First-principles data

With r2SCAN+rVV10, we obtain for monoclinic CaGd₂Po₄ [#10] a volume of 36.9 Å³ per atom.
With r2SCAN+rVV10, we obtain for monoclinic C₁₃H₁₅FN₂O₂ [#15] an EFG V_zz (O) of -12.9 ×10²¹ V/m², an EFG asymmetry (O) of 0.89, an abs(C_Q) for O of 7.97 MHz, a highest O NQR frequency of 2.15 MHz, an EFG V_zz (F) of 0.50 ×10²¹ V/m² and an EFG asymmetry (F) of 0.07.
With r2SCAN+rVV10, we obtain for Ag(NH3)CN [Pbcm] a mean Bader basin volume V_Bader of Ag of 21.6 Å^3, a mean Bader basin volume V_Bader of C of 10.9 Å^3, a mean Bader basin volume V_Bader of N of 16.4 Å^3 and a mean Bader basin volume V_Bader of H of 3.0 Å^3.
Calculations on rhombohedral Ba₂Mg₁₆Zn [#160] with r2SCAN yield a Ba 5p PDOS per atom integrated over occupied states of 6.0, a mean energy of the filled barium 5p states measured from the Fermi level of -13.74 eV, a Zn 3d PDOS per atom integrated over occupied states of 10 and a mean energy of the filled zinc 3d states measured from the Fermi level of -7.05 eV.